Simulation summary

TiSi2 (titanium disilicide) in Fddd, suspended (001)-oriented film, 1.07 nm in thickness,, axes chosen so that a < b < c, slab of 5 atomic layers, ordered O overlayer adsorbed on top at a coverage of 5.1 nm⁻², at 300 K, current in the [1-10] direction, from atomic-sphere projections
functional: r²SCAN
share of the ballistic conductance (on the adsorbed O): 1.6 %
share of the ballistic conductance (layer 1 from the top, Ti/Si): 27.8 %
share of the ballistic conductance (layer 2 from the top, Ti/Si): 18.6 %
share of the ballistic conductance (layer 3 from the top, Ti/Si): 15.0 %
share of the ballistic conductance (layer 4 from the top, Ti/Si): 14.6 %
share of the ballistic conductance (layer 5 from the top, Ti/Si): 22.3 %

NiAl (nickel monoaluminide) in Pm-3m, suspended (110)-oriented film, 3.04 nm in thickness,, 15 layers of atoms, upper face decorated with ordered fluorine adatoms (8.6 nm⁻²), J ∥ [001], T = 300 K, decomposed by projected weight in spheres around the atoms
functional: r²SCAN
share of the ballistic conductance (on the adsorbed F): 0.6 %
share of the ballistic conductance (layer 1 from the top, Al/Ni): 6.9 %
share of the ballistic conductance (layer 2 from the top, Al/Ni): 6.5 %
share of the ballistic conductance (layer 3 from the top, Al/Ni): 5.7 %
share of the ballistic conductance (layer 4 from the top, Al/Ni): 6.1 %
share of the ballistic conductance (layer 5 from the top, Al/Ni): 6.3 %

Rh in Fm-3m, free-standing 1.1 nm thick (111) film, 5 atomic layers, with 8 H atoms/nm² adsorbed in an ordered layer on the top face, 300 K, current along [10-1], by projection on atomic spheres
functional: r²SCAN
remark: magnetic here, unlike the bulk, perhaps spuriously; functionals differ widely on its moments
share of the ballistic conductance (on the adsorbed H): 0.1 %
share of the ballistic conductance (layer 1 from the top): 21.0 %
share of the ballistic conductance (layer 2 from the top): 21.0 %
share of the ballistic conductance (layer 3 from the top): 16.6 %
share of the ballistic conductance (layer 4 from the top): 19.9 %
share of the ballistic conductance (layer 5 from the top): 21.3 %

CoAl in Pm-3m, free-standing 0.8 nm thick (110) film, 4 atomic layers, with 8.9 Cl atoms/nm² adsorbed in an ordered layer on the top face, 300 K, current along [001], by projection on atomic spheres
functional: GGA-PBEsol
remark: the adsorbed atoms are so close that they probably repel and overlap
share of the ballistic conductance (on the adsorbed Cl): 2.2 %
share of the ballistic conductance (layer 1 from the top, Al/Co): 24.0 %
share of the ballistic conductance (layer 2 from the top, Al/Co): 20.7 %
share of the ballistic conductance (layer 3 from the top, Al/Co): 17.6 %
share of the ballistic conductance (layer 4 from the top, Al/Co): 35.5 %